First-principles data

With r2SCAN meta-GGA, we obtain for orthorhombic ScInCdSe3 [Cmcm, #63] (remark: doubtful: this method may have relaxed the cell to another structure than the given one) a CBM effective mass of 0.64 m0. With SCAN+rVV10, we obtain for monoclinic Pb6SSe5 [C2/m, #12] (remark: doubtful) a CBM effective mass of 0.14 m0. Calculations on triclinic SrAl2Ga2S7 [P-1, #2] with DFT-LDA yield a CBM effective mass of 0.33 m0. With SG4, we obtain for rhombohedral rubidium azide [R-3m, #166] a CBM effective mass of 1.03 m0. With DFT-LDA, we obtain for monoclinic MgZnCd2Te4 [Pm, #6] a CBM effective mass of 0.09 m0. With DFT (PBEsol), we obtain for LiZnPO4 [I-4] a CBM effective mass of 0.53 m0. Calculations on monoclinic B4AsP3 [Cm, #8] with r2SCAN meta-GGA (remark: doubtful) yield a CBM effective mass of 0.34 m0. With DFT (PBEsol), we obtain for tetragonal Cs2ZnF4 [I4/mmm, #139] a CBM effective mass of 0.45 m0. Calculations on Na4ZnP2 [R-3m] with SCAN yield a CBM effective mass of 0.23 m0. With DFT (PBEsol), we obtain for trigonal Zn4Se3Te [P3m1, #156] a CBM effective mass of 0.09 m0. With r2SCAN meta-GGA, we obtain for trigonal SrCa2P2 [P-3m1, #164] a CBM effective mass of 0.74 m0. Calculations on rhombohedral In4Al3P6As [R3m, #160] with r2SCAN+D3(BJ)-ATM yield a CBM effective mass of 0.39 m0. Calculations on monoclinic CaInAlCl4F2 [C2, #5] with WC yield a CBM effective mass of 0.68 m0. With PBEsol+D3(BJ), we obtain for tetragonal Rb2SF4Cl2 [I4/m, #87] (remark: doubtful) a CBM effective mass of 1.83 m0. With TASK, we obtain for monoclinic ZnCdSn2P2As2 [C2, #5] a CBM effective mass of 0.08 m0. With r2SCAN+rVV10, we obtain for rhombohedral CaTlSCl [R3m, #160] a CBM effective mass of 1.11 m0. With r2SCAN+rVV10, we obtain for orthorhombic B4P3N [Imm2, #44] a CBM effective mass of 0.38 m0. With r2SCAN meta-GGA, we obtain for monoclinic Rb2AlGaSiGe [Cm, #8] (remark: doubtful) a CBM effective mass of 0.26 m0. Calculations on tetragonal K2MgGeS4 [I-42m, #121] with r2SCAN meta-GGA yield a CBM effective mass of 0.74 m0. Calculations on hexagonal TlGaSSe [P63mc, #186] with r2SCAN+D3(BJ)-ATM yield a CBM effective mass of 0.11 m0. With HSE06 hybrid DFT, we obtain for monoclinic Ga2Al2P3Sb [C2, #5] (remark: doubtful) a CBM effective mass of 0.29 m0. Calculations on ScBiAs2Se4Te2 [Cm] with rVV10 yield a CBM effective mass of 0.24 m0. With WC, we obtain for cubic NbRhGe [F-43m, #216] a CBM effective mass of 0.20 m0. Calculations on tetragonal Al5N2As3 [I-4m2, #119] with r2SCAN-L (remark: doubtful) yield a CBM effective mass of 0.37 m0. With r2SCAN meta-GGA, we obtain for monoclinic RbNaTeBr4Cl2 [C2, #5] a CBM effective mass of 1.52 m0. Calculations on trigonal KCu3Se2 [P-3m1, #164] with mBJ yield a CBM effective mass of 0.53 m0. Calculations on rhombohedral BaSrHf2O6 [R3, #146] with r2SCAN+D3(BJ)-ATM yield a CBM effective mass of 0.47 m0. With DFT-LDA, we obtain for trigonal TiSi5C6 [P3m1, #156] a CBM effective mass of 1.16 m0. With HLE17, we obtain for AgCd2GaSe4 [I-4] a CBM effective mass of 0.13 m0. With DFT (PBEsol), we obtain for triclinic Ag2Al2Se2TeS [P1, #1] a CBM effective mass of 0.15 m0. With DFT-LDA, we obtain for MgAg2SnS4 [I-4] a CBM effective mass of 0.13 m0. Calculations on K4Na2AsBi [P-6m2] with r2SCAN+rVV10 yield a CBM effective mass of 0.11 m0.